With CHGNet 0.3.0 (machine-learned potential), we obtain for Mn4Sc2SiGeC2 (Amm2) (shear strain of +4.5% between the [100] and [001] directions) (remark: doubtful: it relaxed to a cell whose proportions differ from the given one's by over 8%) a strain energy per atom of 2.834 meV atom⁻¹ and a σ_shear of 1.659 GPa.
With PET-OMAD-S (machine-learned potential), we obtain for In2Ga3As4Sb (I-4m2) (+1% uniaxial strain along [100]) a strain energy per atom of 0.577 meV atom⁻¹ and a uniaxial stress (tension positive) of 0.696 GPa.
Calculations on Cd2Pb4Te5Se (C2/m) (ε_biax = -3% in the (001) plane) with r2SCAN meta-GGA yield a strain energy per atom of 12.03 meV atom⁻¹ and an average of the two in-plane principal stresses (tension taken as positive) of -2.078 GPa.
Calculations on TiBr2I2 (Cmmm) (shear strain of +5.4% between the [001] and [100] directions) with MACE-MPA-0+D3(BJ) (machine-learned potential) (remark: doubtful: it relaxed to a cell whose proportions differ from the given one's by over 8%) yield a strain energy per atom of 2.320 meV atom⁻¹ and a σ_shear of 0.432 GPa.
With DFT (PBEsol), we obtain for ZrHfBa2F12 (C222) (ε_biax = +0.5% in the (100) plane) a strain energy per atom of 0.164 meV atom⁻¹ and an average of the two in-plane principal stresses (tension taken as positive) of 0.898 GPa.
With GFN1-xTB (tight binding), we obtain for V2Ti2C3 (R3m) (ε_biax = +1% in the (0001) plane) a strain energy per atom of 2.762 meV atom⁻¹ and an average of the two in-plane principal stresses (tension taken as positive) of 3.099 GPa.
Calculations on Si3GeSn2 (P3m1) (-3% biaxial strain in the (0001) plane, other dimensions held) with GFN1-xTB (tight binding) yield a strain energy per atom of 21.95 meV atom⁻¹ and an average of the two in-plane principal stresses (tension taken as positive) of -4.721 GPa.
Calculations on Al6Mn (Cmcm) (uniaxial strain ε = -1.6% along [010]) with PET-OMat-S (machine-learned potential) yield a strain energy per atom of 1.867 meV atom⁻¹ and a uniaxial stress (tension positive) of -2.417 GPa.
Calculations on Zn8AlGa (C2/m) (-1.5% biaxial strain in the (001) plane) with DFT (PBEsol) (remark: doubtful) yield a strain energy per atom of 2.791 meV atom⁻¹.
Calculations on Zn4Cd2STe2Se3 (Cm) ((001) plane strained biaxially by -3%, remaining dimensions unchanged) with DFT (PBEsol) (remark: doubtful: two programs disagree under PBEsol) yield a strain energy per atom of 21.28 meV atom⁻¹.
Calculations on Pb6Cd4Se4TeS5 (Pm) (-1.5% uniaxial strain along [100]) with SevenNet-0 (machine-learned potential) yield a strain energy per atom of 0.687 meV atom⁻¹ and a uniaxial stress (tension positive) of -0.544 GPa.
Calculations on Mg2C (Fm-3m) (-2.25% biaxial strain in the (001) plane, other dimensions held) with PET-MAD-S 1.6 (machine-learned potential) yield a strain energy per atom of 12.15 meV atom⁻¹ and an average of the two in-plane principal stresses (tension taken as positive) of -6.749 GPa.
Calculations on Sn7Ni2La3 (Cmmm) (uniaxial strain ε = -1.6% along [010]) with DFT (PBEsol) (remark: doubtful) yield a strain energy per atom of 2.489 meV atom⁻¹.
Calculations on V2RbCsN4 (F-43m) (ε_biax = -3.6% in the (001) plane) with BLYP yield a strain energy per atom of 17.66 meV atom⁻¹ and an average of the two in-plane principal stresses (tension taken as positive) of -4.168 GPa.
With CHGNet 0.3.0 (machine-learned potential), we obtain for Zr3Co2Ga3 (P-62m) (+2.25% shear strain between [1-100] and [0001]) a strain energy per atom of 0.353 meV atom⁻¹ and a σ_shear of 0.338 GPa.
Calculations on C6Br6 (P2_1/c) (ε_biax = +0.75% in the (100) plane) with CHGNet 0.3.0+D3(BJ) (machine-learned potential) (remark: doubtful: it relaxed to a cell whose proportions differ from the given one's by over 8%) yield a strain energy per atom of 0.090 meV atom⁻¹ and an average of the two in-plane principal stresses (tension taken as positive) of 0.094 GPa.
Calculations on CoMnGe (Pnma) (shear strain of +2.25% between the [100] and [001] directions) with CHGNet 0.3.0 (machine-learned potential) yield a strain energy per atom of 0.498 meV atom⁻¹ and a σ_shear of 0.485 GPa.
With SevenNet-l3i5 (machine-learned potential), we obtain for NiCo4Rh3 (Pm) (shear strain of +2.25% between the [100] and [010] directions) a strain energy per atom of 1.535 meV atom⁻¹ and a σ_shear of 1.782 GPa.
Calculations on Ga4NP2As (Cm) (-3% uniaxial strain along [001]) with PET-OMat-S (machine-learned potential) yield a strain energy per atom of 7.426 meV atom⁻¹ and a uniaxial stress (tension positive) of -4.097 GPa.
Calculations on Cd3SSe2 (P3m1) (+3.6% uniaxial strain along [0001]) with r2SCAN meta-GGA yield a strain energy per atom of 6.618 meV atom⁻¹ and a uniaxial stress (tension positive) of 2.299 GPa.
With PET-OMat-S (machine-learned potential), we obtain for RhLa2CaO6 (R-3) (ε_biax = -1.5% in the (0001) plane) a strain energy per atom of 4.707 meV atom⁻¹ and an average of the two in-plane principal stresses (tension taken as positive) of -3.619 GPa.
Calculations on SnMoV2 (Ama2) ((010) plane strained biaxially by +1.5%, remaining dimensions unchanged) with r2SCAN meta-GGA yield a strain energy per atom of 8.902 meV atom⁻¹ and an average of the two in-plane principal stresses (tension taken as positive) of 6.104 GPa.
With PET-OMat-S (machine-learned potential), we obtain for RhFeMnGe (F-43m) ((111) plane strained biaxially by -2.4%, remaining dimensions unchanged) a strain energy per atom of 22.36 meV atom⁻¹ and an average of the two in-plane principal stresses (tension taken as positive) of -12.76 GPa.
With r2SCAN meta-GGA, we obtain for TiCaP2O8 (C2/m) (ε_biax = +3.6% in the (100) plane) (remark: doubtful: two programs disagree under PBEsol) a strain energy per atom of 17.94 meV atom⁻¹.